SevenNet-0 (machine-learned potential) gives Hf₂PtGe₂ [C2/m] a lowest zone-center optical phonon frequency (negative if imaginary) of 45.12 cm⁻¹.

PET-OMat-S (machine-learned potential) predicts that RhAg₂Au₆ [Immm] has a formation energy of 0.01 eV/atom.

DFT (PBEsol) gives a neutral H interstitial in ScAl2 [Cmmm] (72-atom cell) a near-Fermi-level density of states (DOS, window half-width ≈ 0.4 eV) of 0.390 states/eV per atom.

r2SCAN+D3(BJ) gives Cr substituting for Se (site 1 of 2) in gamma-GaSe [R3m] (1 in 14) a total spin magnetic moment of the cell of 4 μ_B and a highest spin moment of any atom of 3.947 μ_B.